Computed values

compound	case	functional	remark	result
near-interfacial oxygen vacancy in the Si4O5N2/Si(001) system	1.9 Å into the amorphous Si4O5N2 from interface 1, total charge 0, reaction: Si-Si + HF → Si-F + H-Si	RPBE + transition-state theory with a kT/h prefactor	one path at one site in one model; not checked against measurements	log10 of the zero-point-corrected forward rate per second (at 125 °C) 7.1; log10 of the zero-point-corrected forward rate per second (at 400 °C) 9.7; log10 of the zero-point-corrected reverse rate per second (at 125 °C) -11.6; log10 of the zero-point-corrected reverse rate per second (at 400 °C) -1.4
O vacancy adjacent to the Si(001)/SiO2 interface in model 3	2.0 Å into the amorphous SiO2 from interface 1, total charge +1, reaction: among the atoms of Si-H-Si, a step that breaks Si-H and forms Si-Si and O-H	r²SCAN + transition-state theory with a kT/h prefactor	one path at one site in one model; a more direct path may be much lower; not checked against measurements	log10 of the zero-point-corrected forward rate per second (at 125 °C) -20.5; log10 of the zero-point-corrected forward rate per second (at 400 °C) -6.6
O vacancy near the interface of SiO2 on Si0.75Ge0.25(001) strained to Si	5.7 Å into the amorphous SiO2 from interface 1, total charge 0, reaction: Si-Si + HF → Si-F + H-Si	RPBE + transition-state theory with a kT/h prefactor	one path at one site in one model; the reactants have a lower arrangement; not checked against measurements	log10 of the zero-point-corrected forward rate per second (at 125 °C) -1.3; log10 of the zero-point-corrected forward rate per second (at 400 °C) 4.7
a Si dangling bond (backed by two C and one O) near the interface of SiO2 on 3C-SiC(001)	0.8 Å into the 3C-SiC from interface 1, total charge 0, reaction: Si• + H2 → Si-H + H	r²SCAN+rVV10 + transition-state theory with a kT/h prefactor	one path at one site in one model; the reactants have a lower arrangement; the same calculation in HSE06 missed its lab check	log10 of the zero-point-corrected forward rate per second (at 125 °C) 5.7; log10 of the zero-point-corrected forward rate per second (at 400 °C) 8.9
O vacancy defect near the interface of an amorphous SiO2 film with a β-Ga2O3(-201) substrate	5.1 Å into the amorphous SiO2 from interface 1, total charge +1, reaction: Si-H-Si → Si-Si + H on a nearby anion	HSE06 + transition-state theory with a kT/h prefactor	one path at one site in one model; not checked against measurements	log10 of the zero-point-corrected forward rate per second (at 125 °C) -16.2; log10 of the zero-point-corrected forward rate per second (at 400 °C) -4.1
germanium dangling bond back-bonded to three oxygen atoms near the interface of GeO2 with Ge(001)	3.7 Å into the amorphous GeO2 from interface 2, total charge 0, reaction: Ge-H + NH3 → Ge-NH2 + H2	RPBE + transition-state theory with a kT/h prefactor	one path at one site in one model; the bonds that change differ from those named; more than one step, with one saddle converged; not checked against measurements	log10 of the zero-point-corrected forward rate per second (at 125 °C) -4.7; log10 of the zero-point-corrected forward rate per second (at 400 °C) 2.7
an O vacancy near the interface of orthorhombic Hf0.5Zr0.5O2(100) on amorphous SiO2	5.9 Å into the orthorhombic Hf0.5Zr0.5O2 from interface 1, total charge +2, reaction: H in the O vacancy + H on a nearby anion → the vacancy + H2	HISS + transition-state theory with a kT/h prefactor	one path at one site in one model; the reactants have a lower arrangement; not checked against measurements	log10 of the zero-point-corrected forward rate per second (at 125 °C) 0.8; log10 of the zero-point-corrected forward rate per second (at 400 °C) 6.0
trivalent silicon center bonded to two Si and one O near the interface of (001) silicon with a SiO2 interlayer capped by HfO2 (model 2)	0.5 Å into the Si from interface 1, the upper (001) face of Si against SiO2, total charge -1, reaction: Si-H + H in a bond of the channel → bare Si + H2	HSE06 + transition-state theory with a kT/h prefactor	one path at one site in one model; the bonds that change differ from those named; an end point may not be fully relaxed; the reactants have a lower arrangement; this method missed its lab check	log10 of the zero-point-corrected forward rate per second (at 125 °C) -0.6; log10 of the zero-point-corrected forward rate per second (at 400 °C) 5.1
near-interface O vacancy at Al2O3 on cation-terminated In0.5Ga0.5As(001)	1.0 Å into the amorphous Al2O3 from interface 1, the upper cation-terminated (001) face of In0.5Ga0.5As against Al2O3, total charge 0, reaction: the O vacancy + H2 → 2 H on its cations	r²SCAN+rVV10 + transition-state theory with a kT/h prefactor	one path at one site in one model; not checked against measurements	log10 of the zero-point-corrected forward rate per second (at 125 °C) 9.5; log10 of the zero-point-corrected forward rate per second (at 400 °C) 11.1; log10 of the zero-point-corrected reverse rate per second (at 125 °C) -7.3; log10 of the zero-point-corrected reverse rate per second (at 400 °C) 1.2
oxygen vacancy near the HfO2/GaN(0001) interface	1.5 Å into the amorphous HfO2 from interface 2, the N face, (000-1), of GaN against HfO2, total charge +1, reaction: H in the O vacancy → the vacancy + H on a nearby anion	r²SCAN + transition-state theory with a kT/h prefactor	one path at one site in one model; not checked against measurements	log10 of the zero-point-corrected forward rate per second (at 125 °C) -11.0; log10 of the zero-point-corrected forward rate per second (at 400 °C) -1.0; log10 of the zero-point-corrected reverse rate per second (at 125 °C) 10.5; log10 of the zero-point-corrected reverse rate per second (at 400 °C) 11.7
V_O defect in the vicinity of the interface between HfO2/SiO2 and Si0.75Ge0.25(001) coherently strained to Si	0.3 Å into the Si0.75Ge0.25 from interface 1, the upper (001) face of Si0.75Ge0.25 against SiO2, total charge 0, reaction: Si-Si + H2S → Si-SH + H-Si	RPBE + transition-state theory with a kT/h prefactor	one path at one site in one model; an end point may not be fully relaxed; more than one step, with one saddle converged; not checked against measurements	log10 of the zero-point-corrected forward rate per second (at 125 °C) -6.1; log10 of the zero-point-corrected forward rate per second (at 400 °C) 1.9
Si dangling bond back-bonded to two Si and one O near the Al2O3/Si(001) interface	0.6 Å into the Si from interface 2, the lower (001) face of Si against Al2O3, total charge 0, reaction: Si-H + HF → Si-F + H2	r²SCAN+rVV10 + transition-state theory with a kT/h prefactor	one path at one site in one model; r2SCAN's zero-point terms may not suit the hybrids; not checked against measurements	log10 of the zero-point-corrected forward rate per second (at 125 °C) 7.3; log10 of the zero-point-corrected forward rate per second (at 400 °C) 9.8; log10 of the zero-point-corrected reverse rate per second (at 125 °C) -9.1; log10 of the zero-point-corrected reverse rate per second (at 400 °C) 0.1
SiO2 on Si0.5Ge0.5(001) pseudomorphic to Si	Si dangling bond (backed by two Si and one Ge, a model of the Pb1 centre) near the interface, 1.0 Å into the Si0.5Ge0.5 from interface 1, total charge 0, reaction: Si• + H2O → Si-OH + H	HSE06 + transition-state theory with a kT/h prefactor	one path at one site in one model; the bonds that change differ from those named; the released atom ends up bonded, not free; an end point may not be fully relaxed; not checked against measurements	log10 of the zero-point-corrected forward rate per second (at 125 °C) -6.8; log10 of the zero-point-corrected forward rate per second (at 400 °C) 1.5
vacant O site near the interface of orthorhombic-phase HfO2(100) on amorphous SiO2	5.0 Å into the amorphous SiO2 from interface 1, total charge 0, reaction: Si-Si + H2O → Si-OH + H-Si	r²SCAN + transition-state theory with a kT/h prefactor	one path at one site in one model; may include a change elsewhere in the stack; the start differs between HSE06 and r2SCAN; not checked against measurements	log10 of the zero-point-corrected forward rate per second (at 125 °C) -2.4; log10 of the zero-point-corrected forward rate per second (at 400 °C) 4.1
N dangling bond (backed by three Ga) near the interface of Al2SiO5 on GaN(0001)	1.0 Å into the GaN from interface 2, the N face, (000-1), of GaN against Al2SiO5, total charge 0, reaction: N-H → bare N + H on a nearby anion	RPBE + transition-state theory with a kT/h prefactor	one path at one site in one model; not checked against measurements	log10 of the zero-point-corrected forward rate per second (at 125 °C) -9.3; log10 of the zero-point-corrected forward rate per second (at 400 °C) 0.0
O vacancy near the interface of a SiO2 layer on the polar faces of Al0.25Ga0.75N	1.1 Å into the amorphous SiO2 from interface 2, the N face, (000-1), of Al0.25Ga0.75N against SiO2, total charge 0, reaction: Si-Si + H2 → Si-H + H-Si	HISS + transition-state theory with a kT/h prefactor	one path at one site in one model; not checked against measurements	log10 of the zero-point-corrected forward rate per second (at 125 °C) -21.0; log10 of the zero-point-corrected forward rate per second (at 400 °C) -6.9; log10 of the zero-point-corrected reverse rate per second (at 125 °C) -11.8; log10 of the zero-point-corrected reverse rate per second (at 400 °C) -1.5